Computed values

tetragonal VGaCu4O8 (space group I-4m2, no. 119) by DFT (PBEsol) (remark: doubtful) → unit cell dimension c 9.904 Å